Calculated properties

monoclinic TiPt<sub>7</sub>Si<sub>5</sub>Ge<sub>3</sub> [Pm, No. 6] (+2.25% uniaxial strain along [100], other dimensions held) was studied in DFT-PBEsol, where its density of states within about 0.4 eV of the Fermi energy equals 0.421 states/eV per atom, its strain energy E<sub>s</sub> equals 5.184 meV atom⁻¹ and its axial stress under uniaxial loading (tensile positive) equals 4.740 GPa.
Within DFT-PBE, orthorhombic CaZrPd<sub>2</sub>Pb [Cmmm, No. 65] (at 2 GPa) (remark: doubtful: the k-mesh, or the interpolation on it, may be too coarse) is found to have a density of states within about 0.2 eV of the Fermi energy of 0.507 states/eV per atom.
Within optB88-vdW, InAlAs2 [P-3m1] (on the lattice of GaAlAs2) is found to have a density of states within about 0.2 eV of the Fermi energy of 0.355 states/eV per atom and an average electron speed at the Fermi level of 6.269 10⁵ m/s.
Within DFT (LDA), cubic Co<sub>3</sub>LaB [Pm-3m, No. 221] is found to have a V/N of 12.3 A^3/atom.
Within DFT (r2SCAN), W2MoGeSi5 [Cm] (+3% biaxial strain in the (100) plane) is found to have a length of lattice vector a of 11.96 Å, a lattice parameter b of 4.706 Å, a c-axis lattice parameter of 4.686 Å, a mass per unit volume of 8.674 g/cm3, a ⟨d<sub>NN</sub>⟩ of 2.585 Å and a shortest Mo–neighbor distance in the first coordination shell of 2.571 Å.
Within LDA (VWN), tetragonal TiNiSi<sub>2</sub> [P4/mmm, No. 123] (-2% biaxial strain in the (001) plane) is found to have a density of states within about 0.2 eV of the Fermi energy of 0.498 states/eV per atom and an average electron speed at the Fermi level of 4.152 10⁵ m/s.
Within DFT (LDA), Na6CSe [P-6m2] is found to have a density of states within about 0.2 eV of the Fermi energy of 0.179 states/eV per atom.
Within DFT (r2SCAN), monoclinic Pb<sub>2</sub>SnTiO<sub>6</sub> [Pm, No. 6] is found to have an electron effective mass m* of 0.61 m0.